compound  case  functional  remark  result
bare hexagonal La₂O₃(0001) after exchange of 1.7 O/nm², each for 2 Cl  reaction O(surface) + 2 HCl(g) → 2 Cl(surface) + H2O(g), surface area of 1.20 nm² per cell  r²SCAN+rVV10  not checked against measurements  mean reaction energy (from zero up to this coverage) -2.71 eV; mean reaction energy (from 0.8 per nm² up to this coverage) -2.73 eV
S-covered Rh(100) at a coverage of 13.9 S atoms/nm², starting from the clean surface  reaction S(g) → S(surface), surface area of 1.15 nm² per cell  rev-vdW-DF2//r²SCAN+rVV10  r2SCAN+rVV10 missed its lab check; a rebuilt layer, which a real surface needn't reach; r2SCAN+rVV10's magnetism here may be an artefact  mean reaction energy (from zero up to this coverage) -4.72 eV